First-principles data

formula, symmetry, system, functional, result
orthorhombic cesium potassium palladium phosphide (CsKPdP2), "Cmcm, #63", -, r²SCAN+rVV10, shear modulus 16 GPa; Young's modulus 41 GPa
hexagonal sodium niobium telluride (NaNbTe2), "P63/mmc, #194", temperature: 300, Boltzmann equation in r²SCAN+rVV10, "mean lattice thermal conductivity at 300 K by the Boltzmann equation in r2SCAN 4.34 W/(m K); lattice thermal conductivity in r2SCAN with dispersion forces at 300 K in the worst direction 2.25 W/(m K); ratio of the lattice thermal conductivity in r2SCAN with dispersion forces at 300 K in the best direction to that in the worst 2.4; mean width of the phonons, as a share of their frequency, in r2SCAN with dispersion forces at 300 K 1.5 %; share of the lattice thermal conductivity that is tunnelling between modes at 300 K by the Boltzmann equation in r2SCAN 2.65 %"
Sn2TeSe, P21/c, -, r²SCAN+rVV10, bulk modulus 27 GPa
trigonal intermetallic Cs3Au7In10, "P-3m1, #164", -, r2SCAN, bulk modulus 32 GPa
orthorhombic intermetallic CaRhIr, "Cmcm, #63", (112)-oriented surface, r2SCAN, work function 3.3 eV
tetragonal intermetallic Sc2Ti2WIn, "P4/mmm, #123", -, PBEsol, formation energy -0.1 eV per atom
BaPd2P2, I4/mmm, spin-orbit: if heavy, r2SCAN, "logarithmic mean energy of the phonons that couple in r2SCAN, with any correction for spin-orbit coupling 4.5 meV; London penetration depth without defects in r2SCAN, with any correction for spin-orbit coupling 69 nm; coherence length without defects in r2SCAN, with any correction for spin-orbit coupling 41 nm; spread of the superconducting gap over the Fermi surface in r2SCAN, with any correction for spin-orbit coupling 66 %; product of λ and the phonons' mean square energy in r2SCAN, with any correction for spin-orbit coupling 151 meV²"
orthorhombic strontium rhodium boride (Sr2Rh5B4), "Fmmm, #69", spin-orbit: if heavy, anisotropic Eliashberg theory in r²SCAN, "superconducting temperature by anisotropic Eliashberg theory in r2SCAN, with any correction for spin-orbit coupling 9.1 K"
hexagonal WSbI, "P63mc, #186", -, r²SCAN+rVV10, bulk modulus 44 GPa
KSn2SbSe6, P-31m, "temperature: 600, bands: hse06, doping: 21", r²SCAN's bands fitted to HSE06's (with spin-orbit coupling), "band gap of the bands used, in HSE06 with spin-orbit coupling, negative for an overlap 0.99 eV"
rhombohedral thallium bismuth oxide (TlBiO2), "R3m, #160", -, rev-vdW-DF2, volume 18 Å³ per atom
orthorhombic hafnium vanadium oxide (Hf2V2O9), "Cmce, #64", -, r²SCAN+U, bulk modulus 138 GPa